Computed values

tetragonal Al₃Ru₂ (space group I4/mmm, #139), Ru randomly substituted for Al, 10% of Al sites, equivalent to 6.0 per 100 total lattice sites
functional: GGA-PBEsol
minimum Ru–Ru nearest-neighbor distance: 2.45 Å
closest Ru···Al contact: 2.46 Å
minimum Al–Al nearest-neighbor distance: 2.63 Å

cubic RhAl (rhodium aluminide) (space group Pm-3m, #221), Ru randomly substituted for Rh, 12% of Rh sites, equivalent to 6.1 per 100 total lattice sites
functional: GGA-PBEsol
minimum Ru–Ru nearest-neighbor distance: 3.00 Å
closest Ru···Rh contact: 2.97 Å
closest Ru···Al contact: 2.52 Å
minimum Rh–Rh nearest-neighbor distance: 2.94 Å
closest Rh···Al contact: 2.54 Å
minimum Al–Al nearest-neighbor distance: 2.87 Å